Computed values

LaCu2Si2 [I4/mmm], (100) surface, 6.2 Å film | DFT (PBEsol) | avg. NN distance rNN 2.508 angstrom | film thickness measured between the outermost atomic centers 4.294 angstrom | minimum interatomic distance 2.342 angstrom